First-principles data

crystal	space group	method	volume-normalized absorption cross section of a small nanosphere in water (400–700 nm) [μm²/μm³]	volume-normalized absorption cross section of a small nanosphere in water (700–1350 nm) [μm²/μm³]
Ba<sub>2</sub>RhZnN	No. 123	r2SCAN+rVV10	29	10